Simulation summary

Task: estimate the a tunnelling model on r2SCAN (VASP, relaxed) result for P_Si at the a-Ti0.50Si0.50/Si contact (sample 11, plane 2, site 1, neighbours: 1 Ti, 4 Si).
Answer: log base 10 of the area-specific contact resistance in Ω cm² -9.30

Q: What does PET-MAD (a learned potential, unrelaxed) give for As for Si in the film (site 8, with 7 Ti and 2 Si as neighbours) at a contact of amorphous Ti0.50Si0.50 on Si, sample 15?
A: The segregation energy with respect to a bulk site is -0.0503 eV.

Q: What does PET-MAD (a learned potential, repeats: 2x2x1) give for Li diffusing by the O-Si⁴⁺-O route at the boundary of SiO2 with (110)-oriented silicon (structural model H, around site 5, 114° and 134° Si-O-Si bridges)?
A: The reaction energy of the hop is 0.543 eV and the energy barrier for the hop is 1.00 eV.

Q: What does HSE06 (VASP, on relaxed structures) give for Al migration along Si⁴⁺-O-Si⁴⁺ in amorphous SiO2 (model B, across site 27, Si-O-Si angle 137°)?
A: The reaction energy of the hop is 0.200 eV and the energy barrier for the hop is 0.564 eV.

Q: What does PET-MAD (a learned potential) give for the antimony diffusion step along Si⁰–Si¹⁺–O in SiO2/Si(111) interface model A (entry 40, d(Si–Si) = 2.33 Å, ∠Si–O–Si = 140°) at strain ε = +4.2%?
A: The reaction energy of the hop is 0.694 eV and the energy barrier for the hop is 1.15 eV.

Q: What does HSE06 hybrid DFT give for I diffusion along the Si³⁺-Si³⁺-O path in amorphous SiO2 containing an oxygen vacancy (entry 3, Si-Si distance 2.32 Å, Si-O-Si angle 119°)?
A: The formation energy (reference: atom in c-Si) is -1.66 eV and the energy barrier for the hop is 2.99 eV.

Task: estimate the PET-MAD (a learned potential) result for O hopping along Ge(for Si³⁺)-CH2(for O)-Si⁴⁺ at a Si(001)/SiO2 interface, model A (across 1: Si-O-Si 118°) at -4.0% strain.
Answer: formation energy (reference: atom in c-Si) 1.88 eV and energy barrier for the hop 1.13 eV

Q: What does PET-MAD (a learned potential) give for O2 on a monolayer of Pt on Re(0001), bare?
A: The E_act (O2 diss.) is 0.00 eV and the E_ads(O2, dissociative) is -3.28 eV.

Q: What does PET-MAD (a learned potential) give for a Σ3(111) grain boundary in Cu with O for its roomy atom and its tight atom taken out, in a 6-fold cell?
A: The per-defect segregation energy is -0.0344 eV, the GB energy is 0.57 J/m2 and the grain boundary excess volume is 0.605 Å.

Task: estimate the a tunnelling model on r2SCAN (VASP, relaxed) result for the P-for-Si substitution on the amorphous side of the Ti0.50(Si,Ge)0.50/Si0.5Ge0.5 junction (sample 11, site 4, local environment: 2 Ti, 1 Ge, 2 Si).
Answer: log base 10 of the area-specific contact resistance in Ω cm² -8.72

Q: What does PET-MAD (a learned potential) give for Al migration along Ge–O–Si⁴⁺ (Ge replacing Si³⁺) at the Si(111)/SiO2 interface under -1.0% strain (model A, across bridge 40, Si–O–Si angle 159°)?
A: The reaction energy of the hop is 1.68 eV and the energy barrier for the hop is 2.08 eV.

Task: estimate the r2SCAN meta-GGA result for P for Si in plane 4 (site 1, with 4 Si as neighbours) at a contact of amorphous Co0.50Si0.50 on Si, sample 3.
Answer: ΔV on dopant incorporation -1.71 Å³, residual energy after dopant removal -0.022 eV and unrecovered volume change after removing the dopant (magnitude) 0.45 Å³

Task: estimate the r2SCAN meta-GGA result for the Σ9(221) interface in a bicrystal of iridium.
Answer: GB energy 1.27 J/m2, grain boundary excess volume 0.300 Å and resistance-area product 0.6218 fΩ m²

Q: What does a tunnelling model on HSE06 with spin–orbit coupling give for a substitutional Sn atom on Ge site 4 of atomic plane 1, coordinated by 2 Ti and 2 Si, in wide sample 5 of an amorphous Ti0.50(Si,Ge)0.50 contact to Si0.5Ge0.5?
A: The log base 10 of the area-specific contact resistance in Ω cm² is -8.59.

Q: What does BEEF-vdW (VASP) give for oxygen on a monolayer of Pd on Ru(0001), after 100 L of O2 at 300 K?
A: The adsorption energy of the last O atoms added is -0.618 eV and the mean Ead of atomic oxygen is -0.612 eV.

Task: estimate the PET-MAD (a learned potential) result for the Rh Σ27(115) GB with H and F interstitials at sites 1 and 2 respectively and another F substituting for Rh at the expanded site.
Answer: per-defect segregation energy -1.65 eV, GB energy -2.96 J/m2 and grain boundary excess volume 1.56 Å

Q: What does HSE06 (VASP, on a learned potential's structure) give for the Si⁰ → Si³⁺ → O diffusion pathway of B at the rough Si(001)–SiO2 boundary (entry 19, Si–Si = 2.35 Å, Si–O–Si = 140°)?
A: The formation energy (reference: atom in c-Si) is 1.92 eV and the energy barrier for the hop is 2.25 eV.

Task: estimate the PET-MAD (a learned potential) result for the Cu Σ9(221) GB with S substituted at the compressed site.
Answer: per-defect segregation energy -0.242 eV, GB energy 0.673 J/m2 and grain boundary excess volume 1.03 Å

Task: estimate the r2SCAN meta-GGA result for the Ru (10-13) GB decorated with S on the contracted substitutional site.
Answer: per-defect segregation energy -0.949 eV, grain boundary excess volume 0.640 Å and resistance-area product 0.5461 fΩ m²

Task: estimate the r2SCAN meta-GGA result for Mo Σ3(112) GB + C (interstitial, site 1).
Answer: per-defect segregation energy -1.54 eV, GB energy -1.35 J/m2, grain boundary excess volume 0.482 Å and resistance-area product 1.048 fΩ m²

Q: What does LDA (SIESTA, on a learned potential's structure, single-ζ) give for a (11-21) ruthenium grain boundary with the atom at its small-volume site removed?
A: The resistance-area product is 0.6327 fΩ m².

Task: estimate the r2SCAN (VASP, unrelaxed) result for Ga for Si in plane 4 (site 1, with 4 Si as neighbours) at a contact of amorphous Ti0.33Si0.67 on Si, sample 1.
Answer: segregation energy with respect to a bulk site -0.212 eV and ΔSBH for electrons 0.637 eV

Task: estimate the PET-MAD (a learned potential) result for O2 on 1 ML Cu/Pt(111) at an oxygen coverage of 3/4 ML.
Answer: E_act (O2 diss.) 0.00 eV and E_ads(O2, dissociative) -1.28 eV

Q: What does PET-MAD (a learned potential) give for O* on the Co(0001)-supported Be monolayer with -4.8% applied strain?
A: The E_ads(O) at 1/4 ML is -5.08 eV, the differential adsorption energy of oxygen on going from 1/4 to 1/2 monolayer is -5.09 eV, the differential O chemisorption energy (1/2 → 1 ML) is -2.70 eV and the vertical vibrational frequency of oxygen at a coverage of 1/4 monolayer is 520 cm⁻¹.

Q: What does PET-MAD (a learned potential) give for a Σ = 7 (111) twist boundary in copper containing a monovacancy at its most spacious site?
A: The per-defect segregation energy is -0.496 eV, the GB energy is 0.656 J/m2 and the grain boundary excess volume is 0.278 Å.

Task: estimate the r2SCAN (VASP, relaxed, spin orbit: False) result for In for Ge in plane 1 (site 3, with 2 Ti, 1 Ge and 2 Si as neighbours) at a contact of amorphous Ti0.33(Si,Ge)0.67 on Si0.5Ge0.5, sample 3.
Answer: segregation energy with respect to a bulk site -1.17 eV, ΔSBH for electrons 0.288 eV and ΔV on dopant incorporation 4.98 Å³

Task: estimate the r2SCAN (VASP) result for O adsorbed on a V/Zn/V(110) sandwich structure strained by -4.95%.
Answer: E_ads(O) at 1/4 ML -5.12 eV, differential adsorption energy of oxygen on going from 1/4 to 1/2 monolayer -4.52 eV and differential O chemisorption energy (1/2 → 1 ML) -3.23 eV

Task: estimate the OrbMol (a learned potential, on PBE0 structures) result for the SiH(SiH3) + H3Sn–PH2 insertion reaction.
Answer: E_bind of the complex 110.18 kJ mol⁻¹, insertion barrier relative to separated reactants -50.54 kJ mol⁻¹ and overall reaction energy -235.25 kJ mol⁻¹

Task: estimate the r2SCAN (VASP, relaxed) result for the Sb-doped a-Ti0.50(Si,Ge)0.50/Si0.5Ge0.5 contact (wide sample 3, dopant on Si site 1 in plane 4, coordination: 2 Ge + 2 Si).
Answer: segregation energy with respect to a bulk site -0.788 eV, ΔSBH for electrons -0.274 eV and ΔV on dopant incorporation 8.61 Å³

Task: estimate the OrbMol (a learned potential, on PBE0 structures) result for the insertion reaction BCl + H3Si–Br → H3Si–BCl–Br.
Answer: E_bind of the complex 5.67 kJ mol⁻¹, insertion barrier relative to separated reactants 19.79 kJ mol⁻¹ and overall reaction energy -222.59 kJ mol⁻¹

Task: estimate the r2SCAN (CP2K, on a learned potential's structure, mesh: 2, spin orbit: False) result for the lead atom hopping via Si⁰–Ge–O, where germanium takes the place of Si³⁺, in model A of the +2.5%-strained Si(001)–SiO2 interface (entry no. 1, Si–Si distance 2.39 Å, Si–O–Si angle 118°).
Answer: formation energy (reference: atom in c-Si) 2.50 eV and reaction energy of the hop -1.11 eV

Q: What does PET-MAD (a learned potential) give for the O/Sc(0001) system at an applied strain of -4.5%?
A: The E_ads(O) at 1/4 ML is -7.43 eV, the differential adsorption energy of oxygen on going from 1/4 to 1/2 monolayer is -7.09 eV, the differential O chemisorption energy (1/2 → 1 ML) is -7.07 eV and the vertical vibrational frequency of oxygen at a coverage of 1/4 monolayer is 423 cm⁻¹.